DFT results

Within DFT (PBEsol), SnRh2V (100) (I4/mmm, #139) (8.0 Å thick layer) is found to have a surface energy of 2.1 J/m².

A Sb(Mo) center in WMoS4 (P-6m2, #187) (1 out of 4) was studied in PET-OMat-S+D3(BJ) (machine-learned potential), where its substitution energy equals 5.4 eV.

Within GLLB-SC, Ge2SSe (P2_1/m, #11) is found to have a mean electron effective mass of 0.28 electron masses.

Within DFT (PBE), InCdScC2 (P-4m2, #115) is found to have a volume of 17 Å³ per atom.

Within PET-MAD-S 1.6 (machine-learned potential), TaTiSi4 (010) (Amm2, #38) (3.5 Å thick layer) is found to have a surface energy of 2.1 J/m².

Within r2SCAN meta-GGA, a Fe(W) center in WThB4 (Cmmm, #65) (1 out of 4) is found to have a lattice constant a of 7.487 Å, a lattice constant b of 9.627 Å, a lattice constant c of 3.755 Å, a mean distance from the doped site to its 11 nearest neighbours of 2.442 Å and a change in volume per atom of -0.790 %.

SnZrSr2O6 (P4/mbm, #127) was studied in SCAN, where its mean electron effective mass equals 0.38 electron masses.

rock-salt scandium mononitride (Fm-3m, #225) was studied in DFT (PBEsol), where its formation energy equals -2.1 eV per atom. Experimentally, ScN (Fm-3m) has a formation enthalpy of -75 kcal/mol (298 K).

Within vdW-DF, Sn2S3Te (P3m1) is found to have a density of states within about 0.4 eV of the Fermi level of 0.244 states/eV per atom.

GaAgSeTe (C2, #5) was studied in PET-OMat-S+D3(BJ) (machine-learned potential), where its volume equals 27 Å³ per atom.

A sheet of Sn4TeS3Se4 (P3m1) (1 layer) was studied in revPBE+D3(BJ), where its cleavage energy equals 0.6 J/m².

Within DFT (PBEsol), a (001) film of CaBi2 (about 9 Å thick, with La for the outermost Ca) (remark: doubtful) is found to have a density of states within about 0.2 eV of the Fermi level of 0.546 states/eV per atom.